Computed values

| Crystal | Space group | System | Theory | Remark | Result |
|---|---|---|---|---|---|
| amorphous phase of In-Ga-Zn-O with 1:2:1 cation stoichiometry | - | In atom (neighbours O at 2.04, 2.13, 2.25 and 2.40 Å; H at 1.78 Å; nearest metal Ga at 3.05 Å; 1.78 Å from the defect) at interstitial H (charge -1; as H on metal; nearest metals In at 1.8 Å, In at 2.6 Å, In at 3.2 Å, In at 3.4 Å and Ga at 3.4 Å) | LAK ΔSCF on r2SCAN geometries | not checked against measurements; a learned potential made the glass; usually not the lowest form at this charge; without the cell's charged background, about 0.2 eV higher per unit of positive charge | In 3d XPS binding energy shift vs. the mean over In atoms in the defect-free film 0.22 eV |
| B3 AlAs | - | arsenic–aluminum divacancy (Vac_As–Vac_Al), charge -2, atom: Al with 4 As at 2.40 to 2.50 Å, 3.9 Å from the defect | DFT-r2SCAN | the vacancy's electrons may be shared out unevenly | net Bader charge on Al in the ground state 1.96 e; defect-induced change in the Bader charge on aluminum -0.03 e |
| antipolar orthorhombic (Pbca) ZrO2 with Y on 12.5% of the cation sites and compensating vacancies on 3.12% of the O sites, with the dopants filling adjacent cation planes in turn, normal to the polar phase's c axis | - | Zr28Y4O62 supercell, cell shape and volume relaxed to zero stress | DFT-r2SCAN | - | smallest of the three pseudocubic lattice parameters 5.098 Å; median of the three pseudocubic lattice parameters 5.159 Å; longest pseudocubic lattice parameter 5.264 Å |
| monoclinic HfO2 | P21/c | Si on Hf's site next to Sn on Hf's site, charge 0, C1 symmetry, local vibrational mode: the highest of 3, mainly a stretch of O-Si | PBEsol at r2SCAN's lattice | its lab check passed, but had no case like this | harmonic vibrational wavenumber 846 1/cm |
| amorphous phase of In-Ga-Zn-O with 1:3:2 cation stoichiometry | - | O atom (bonded to 2 Ga and 1 Zn; 3.37 Å from the defect) at an O vacancy holding one H (charge -1; as H on metal; the missing O was bonded to 1 In, 1 Ga and 2 Zn; nearest metals Ga at 1.5 Å, Zn at 1.9 Å, Zn at 2.6 Å, In at 2.7 Å and Ga at 3.6 Å) | HSE06 on r2SCAN geometries | such values missed their lab check; a learned potential made the glass; it may ionize in a larger cell; metals trap two of the electrons, and in HSE06 such forms are almost never as stable as charge +1 | C_Q (e²qQ/h) of ¹⁷O 5.90 MHz |
| gaseous ZnMe2(NH3) | - | name: amminedimethylzinc | ωB97X-D3(BJ) | - | q_Hirshfeld(Zn) 0.41 e; net Hirshfeld charge of each methyl (CH3) ligand -0.29 e; net charge on the ammine ligand from Hirshfeld population analysis 0.18 e |
| encounter complex for gas-phase conversion of RuF5 and Al(CH3)3 into Ru(CH3)F4 and Al(CH3)2F by ligand exchange | - | spin-3/2 state | ωB97X-D3(BJ) | - | relative entropy at 298 K and 1 bar (vs. separated reactants) -138.8 J/(mol K); net Hirshfeld charge on the first reactant moiety -0.40 e; spin density summed over the first reactant's atoms 2.01 |
| gas-phase reaction ZrCl3(hfac) → ZrCl3 + hfac | - | hfac: hexafluoroacetylacetonato | r2SCAN-D4//PBE0-D3(BJ) | not checked against measurements | bond dissociation energy at 298 K (as an enthalpy) 488.6 kJ mol⁻¹ |
| Ge-doped t-ZrO2 (P42/nmc, 9.38% Ge on cation sites) | - | zero stress, one Zr29Ge3O64 special quasirandom structure (SQS) | DFT-HSE06 | the same calculation in r2SCAN+rVV10 missed its lab check; the cell is held, and may deform if free | mean static dielectric constant at fixed strain 42.2; smallest principal static relative permittivity, strain-clamped 18.6; intermediate principal static κ at fixed strain 46.5; largest principal low-frequency dielectric constant, clamped (fixed strain) 61.4 |
| gaseous ScH3 | - | name: scandium trihydride | ωB97M-V without VV10//ωB97X-D3(BJ) | not checked against measurements | isotropic static electronic polarizability 6.77 Å³ |
| V_O in low-density a-InGaZnO4 (4.75 g/cm³) | - | structure 6, 168 atoms per cell, E_F = E_C, μ = ½E(O2) | DFT-HSE06 | a learned potential made the glass; not checked against measurements | E_f + E_m (lowest formation energy, long-range migration barrier), q = +2 4.55 eV |
| α-quartz SiO2 | No. 154 | Cu-C pair (Cu_i–C_Si), lowest-energy configuration for each charge state | HSEsol | not checked against measurements | relaxation volume ΔV_rel of the +1 charge state, Fermi energy at the valence band edge -28.7 Å³; relaxation volume in charge state +1 with the Fermi level at the conduction band minimum -12.0 Å³; biaxial strain coefficient of the formation energy ((001) plane, tensile strain positive) in charge state +1, Fermi energy at the valence-band maximum 92 meV/%; dE_f/dε for uniaxial stress ∥ [100] (ε > 0 in tension, q = +1, E_F = E_VBM, min. over orientations) 9 meV/%; strain coefficient of the formation energy (tension positive) for uniaxial loading along [100] with free lateral relaxation, most positive over orientations, charge +1, Fermi level at E_V 57 meV/% |